When zinc blende aluminium phosphide is calculated with PBE, the hole eff. mass (directional harmonic avg.) is 0.353 m_e.
We ran r²SCAN on PbMgSSe (P63mc) and found that its hole eff. mass (directional harmonic avg.) is 0.716 m_e.
When GaAl₃Sb₂As₂ (Fmm2) is calculated with LAK, the hole eff. mass (directional harmonic avg.) is 0.196 m_e.
When SnHfO₄ (I4₁/a) is calculated with MS2 (remark: doubtful), the hole eff. mass (directional harmonic avg.) is 2.000 m_e.
We ran r²SCAN on NaCO₂ (P2₁/c) (remark: doubtful) and found that its hole eff. mass (directional harmonic avg.) is 5.465 m_e.
When AlBNAs (R3m) is calculated with revPBE+D3(BJ), the hole eff. mass (directional harmonic avg.) is 0.310 m_e.
We ran r²SCAN on Sr3SnZr2O9 (Cmmm) (at 12 GPa) (remark: doubtful) and found that its hole eff. mass (directional harmonic avg.) is 1.163 m_e.
When InBNP (R3m) is calculated with r2SCAN+D3(BJ), the hole eff. mass (directional harmonic avg.) is 0.249 m_e.
We ran PBE+D3(BJ) on In₃TeSeS (Cm) (+1% biaxial strain in the (100) plane) and found that its hole eff. mass (directional harmonic avg.) is 0.225 m_e, its E_strained − E_unstrained is 0.872 meV atom⁻¹ and its mean in-plane stress σ∥ (positive = tensile) is 0.443 GPa.
When Pb2HfSnO6 (Fm-3m) (at 4.5 GPa) is calculated with PBE (remark: doubtful), the hole eff. mass (directional harmonic avg.) is 0.806 m_e.
We ran LDA on ordered Hf₀.₅Zr₀.₅I₄ (P2) and found that its hole eff. mass (directional harmonic avg.) is 0.500 m_e.
We ran revPBE on Ag₂FBr (P4/nmm) (remark: doubtful: it relaxed to a cell whose proportions differ from the given one's by over 8%) and found that its hole eff. mass (directional harmonic avg.) is 1.299 m_e.
We ran PBE on cubic STO (Pm-3m) (-1% uniaxial strain along [001]) (remark: doubtful) and found that its hole eff. mass (directional harmonic avg.) is 1.187 m_e.
We ran revPBE on Li₃AgH₈N₄ (I-4) (+3% biaxial strain in the (001) plane, other dimensions held) and found that its hole eff. mass (directional harmonic avg.) is 2.767 m_e.
When B₅P₃As₂ (R3m) is calculated with MS2, the hole eff. mass (directional harmonic avg.) is 0.291 m_e.
When magnesium silicon nitride (MgSiN₂) (P3m1) is calculated with PBE+D3(BJ) (remark: doubtful), the hole eff. mass (directional harmonic avg.) is 1.006 m_e.